Computed values

PET-OMAD-S (machine-learned potential) predicts that In4PdNi3 (Im-3m) has a compression modulus of 127 GPa.

HISS+SOC gives Ru2LaSiAs (I4mm) (pressurized to 4 GPa) a density of states within about 0.2 eV of the Fermi energy of 0.300 states/eV per atom.

hybrid DFT (HSE06) gives MoZr5Si4 (P4/m) a theoretical bandgap of 0.0 eV.

DFT-PBEsol predicts that Al4GaN2As3 (R3m) (+1.5% (0001) biaxial strain, out-of-plane dimension fixed) has a density of states within about 0.2 eV of the Fermi energy of 0.063 states/eV per atom, an energy relative to the unstrained structure of 4.835 meV atom⁻¹ and a mean in-plane stress σ∥ (positive = tensile) of 2.893 GPa.